Computed values

crystal	symmetry	theory	calculated bandgap [eV]
Ba₃Au₂In	P4/mmm, #123	r2SCAN meta-GGA	0.00